Computed values

## 4H-SiC (P63mc), Mg on Si's site next to interstitial H, 4H polytype, charge 0, spin 1/2, on the quasi-cubic site of Si, about C1 symmetry
HSE06 hybrid DFT results
total carbon spin population: 0.93 electrons
total hydrogen spin population: 0.00 electrons
total magnesium spin population: 0.05 electrons
total silicon spin population: 0.02 electrons